TaNiPd2 (I4/mmm); DFT-LDA; calculated band gap: 0.0 eV
Ir2PtGe7 (I4/mmm); r²SCAN; volume: 17 Å³/atom
Tl₂GaCl₉ (C222₁, No. 20); r²SCAN+rVV10; shear modulus: 4 GPa; Young's modulus: 10 GPa
MgPdTeO₆ (P-31c, No. 163); r²SCAN; bulk modulus: 132 GPa